Calculated properties

[HSE06 hybrid DFT] diamond-cubic Ge in Fd-3m, vacancy–P complex (VGe–PGe), overall spin moment 1 μB when the defect charge is 0, 0 μB when it is -1 (remark: the spin is unsure; depends on the cell's size; such energies were too low in their lab check): vertical luminescence energy for conduction-band electron capture, initial defect charge 0 = 0.49 eV, vertical defect-to-conduction-band transition energy, initial charge -1 = 0.71 eV, vertical photoluminescence energy for hole capture at charge -1 = 0.08 eV, vertical excitation energy from the VBM to the defect level, initial charge state 0 = 0.31 eV
[r2SCAN-D4/SMD//B3LYP-D4] breaking of the Si-O bond in a cluster model of SiO2, SiF3-OSi(OH)3, on reaction with H3PO4 in the aqueous phase, associative pathway, 6 additional explicit waters, etchant concentration 1 mol/L (remark: this method missed its lab check): ΔG(separated reactants → reactant complex) at 25 °C = 13.3 kJ mol⁻¹, Gibbs free energy of the first intermediate (adduct) relative to the separated reactants at 25 °C = 3.5 kJ mol⁻¹, Gibbs energy at 25 °C of the second transition state, where the silicon–oxygen bond forms, referenced to infinitely separated reactants = 22.0 kJ mol⁻¹, free energy of intermediate 2 (an adduct) with respect to the isolated reactants at 25 °C = 2.3 kJ mol⁻¹, G(TS3, H transfer) − G(isolated reactants) at 25 °C = 17.0 kJ mol⁻¹, relative Gibbs energy of intermediate 3 (adduct, 25 °C, separated reactants = 0) = 12.4 kJ mol⁻¹
[r2SCAN+rVV10] β-Si3N4(0001) terminated with 6.0 NH2 and 6.0 NH groups per nm², reaction N-H* + Ge(OEt)4 → N-Ge(OEt)3* + EtOH (first ligand exchange), calculated in a cell of 1.50 square nanometers (remark: charges from the smooth valence density): net charge on the reacting N atom from Bader analysis of the transition state = -1.71 e, net charge on the reacting H atom from Bader analysis of the transition state = 0.55 e, net charge on the reacting Ge atom from Bader analysis of the transition state = 2.38 e, net charge on the reacting O atom from Bader analysis of the transition state = -1.20 e
[rev-vdW-DF2] CH3CCHC(CH2)O adsorbed on the (100) facet of NiAl with Al as the terminating layer: minimum adsorbate–surface C–Al distance = 2.04 Å, minimum adsorbate–surface O–Al distance = 1.91 Å, d_max(C-C) within the adsorbate = 1.54 Å, internal C-O bond length of the adsorbate = 1.35 Å